First-principles data

formula & system & functional & remark & Ta Bader charge (ground state) [e] \\
\hline
bare MgO(100) surface & Ta atom (bonded to 5 Cl, and to O of the surface) of intact adsorbed TaCl5, adsorbate coverage of 0.71 per nm² & r2SCAN on r2SCAN+rVV10 geometries & a bond of the surface opens & 2.62 \\